First-principles data

La6Mn2InGaS14 (P3), spins antiparallel between neighbouring (0001) planes by r2SCAN+rVV10 → volume 23.1 Å³ per atom
antiperovskite Sr3SnO (Pm-3m), -2% biaxial strain parallel to (001) by LDA → volume 24.6 Å³ per atom
CaPd4O8 (R-3m) by r2SCAN → volume 14.1 Å³ per atom
Ca3Sc3Sn2TaO14 (P321), 6 GPa by PBEsol → mean electron mass 0.56 electron masses
In2TiF6 (P-3m1), +2.4% uniaxial deformation along [1-100], cell otherwise fixed by N12-SX → theoretical band gap 3.58 eV
Co2Pt (C2/m), moments aligned in the same direction by MVS → largest spin moment on one atom 1.957 μB
Ag6Pd (R-3) by HSE06 → density of states within about 0.2 eV of the Fermi level 0.236 states/eV per atom, shear modulus (Hill average) 33.83 GPa, Young's modulus (Hill average) 90.93 GPa, elastic constant C11 151.8 GPa, elastic constant C12 73.28 GPa, elastic constant C13 65.68 GPa
B2Al4N3As3 (Cm) by PBEsol → volume 14.9 Å³ per atom
Li2CaPH (Cmcm) by HSE06 → theoretical band gap 1.92 eV
MgTiP2O8 (C2/m) by MACE-MPA-0 (machine-learned potential) → bulk modulus 74 GPa
La3PdNi2 (P4/mmm) by PBEsol → density of states within about 0.2 eV of the Fermi level 0.905 states/eV per atom, shear modulus (Hill average) 15.28 GPa, Young's modulus (Hill average) 42.88 GPa, elastic constant C11 107.8 GPa, elastic constant C12 54.41 GPa, elastic constant C13 56.44 GPa
GeCoSi (Pnma) by PBEsol → volume 13.3 Å³ per atom
InSiTe3, sheet, -1.5% biaxial strain in its plane by HSE06 → ionization potential 5.60 eV
Co6Ag2FeNi (Amm2) by EAM (force field) → bulk modulus 150 GPa
NaMnHf2F11 (C2/m) by PBE+U → volume 15.0 Å³ per atom
Pd3Al (Cmmm) by HSE06 (remark: doubtful: it includes the strain energy of another functional's geometry) → energy of formation -0.70 eV per atom
TaPt3Se6Te2 (P3m1) by SOGGA (remark: doubtful: it includes the strain energy of another functional's geometry) → energy of formation -0.42 eV per atom
Hf5AlC2 (P-6m2) by r2SCAN → energy of formation -0.70 eV per atom
Hf2VS6 (R-3), -1.5% biaxial strain parallel to (0001) by HSE06+D3(BJ) → largest spin moment on one atom 1.056 μB
TiRuO3 (R3c) by PET-OMat-S (machine-learned potential) (remark: without LO-TO splitting) → top optical phonon 621 cm⁻¹
RbAgSiCl6 (P312) by HSE06 (remark: doubtful) → hole mass (harmonic mean over directions) 4.457 m_e
TaNb2Mo8 (C2/m), +2% biaxial strain in the (001) plane by HISS+SOC → theoretical band gap 0.00 eV
Sr2Co2In (Immm), ISPIN = 1 by PBEsol → volume 22.3 Å³ per atom
CuAgSn6 (R-3) by r2SCAN → density of states within about 0.2 eV of the Fermi level 0.427 states/eV per atom
SnMoSe3Te (Pm) by HSE06 (remark: doubtful: it includes the strain energy of another functional's geometry) → energy of formation -0.17 eV per atom
Ga8P7As (Fmm2) by MACE-MPA-0+D3(BJ) (machine-learned potential) → volume 20.5 Å³ per atom
InAl3As3P (Amm2), [100]–[001] shear strain: +3% by PBE0 → theoretical band gap 2.46 eV
Ga3PAs2 (Immm), on the lattice of In3PAs2 by LDA → density of states within about 0.2 eV of the Fermi level 0.632 states/eV per atom
RbNbCl6 (C2/m), lattice parameters set to RbVCl6 values by vdW-DF-C09 → mean electron mass 1.27 electron masses
BiTeSe3 (P21/m), 0.5 GPa by r2SCAN → density of states within about 0.2 eV of the Fermi level 0.327 states/eV per atom
Pb3SnSeTe3 (R3m) by PBEsol (remark: doubtful) → mean electron mass 0.11 electron masses
Y4ZnPdAu2Al8 (Cm), +3% uniaxial deformation along [001] by mBEEF → density of states within about 0.4 eV of the Fermi level 0.348 states/eV per atom